Calculated properties

formula	symmetry	system	method	remark	ionisation energy [eV]
Ag<sub>3</sub>AsS<sub>4</sub>	Pmn2<sub>1</sub>	(100)-oriented surface, 15.5 Å film	hybrid DFT (HSE06)	-	6.39
Ga<sub>2</sub>In<sub>2</sub>P<sub>3</sub>As	-	(11-20) thin film, about 10 Å thick (on the ordered crystal's own axes), with Sb for the outermost As	DFT (r2SCAN)	-	5.23
MgZnS2	P3m1	(11-20) surface, 7.8 Å film	HSE12	-	7.24
Al<sub>2</sub>Se<sub>3</sub>	P3m1	two-dimensional (2D) nanosheet, 1 layer	HSE06+D3(BJ)	doubtful	7.13
MgCd2Hg2S5	I-4m2	(100) surface, 4.1 Å film	hybrid DFT (HSE06)	-	6.38
AlNaPo<sub>2</sub>	I4/mcm	(101)-oriented surface, 8.0 Å film	hybrid DFT (HSE06)	-	5.19
NaRhS2	P-3m1	(10-10) surface, 9.3 Å film	hybrid DFT (HSE06)	-	5.48
Cd2CuP2O8	P-1	(001) surface, 6.5 Å film	hybrid DFT (HSE06)	-	7.98
Zr<sub>2</sub>MnIn<sub>2</sub>S<sub>6</sub>	C2/m	(010)-oriented surface, 10.9 Å film	r2SCAN+rVV10	not the ground state	5.48
ordered Cd<sub>0.6</sub>Hg<sub>0.4</sub>Se	R3m	(11-20)-oriented surface, 4.3 Å film	DFT-PBEsol	-	5.53
Cs2PbF6	P-3m1	(11-20) surface, 12.8 Å film	DFT (r2SCAN)	-	8.47
ordered Si<sub>0.5</sub>Sn<sub>0.5</sub>	Fmmm	(001)-oriented surface, 21.9 Å film, hydrogen-capped	r2SCAN+SOC	-	4.05